Simulation summary

## ZnCrN2 (Pna21)
r2SCAN results
nearest-neighbour Cr–N distance: 1.85 Å
nearest-neighbour Zn–N distance: 2.02 Å

## Sc2PBr2 (P-3m1)
r2SCAN+rVV10 results
atomic volume: 23.2 A^3/atom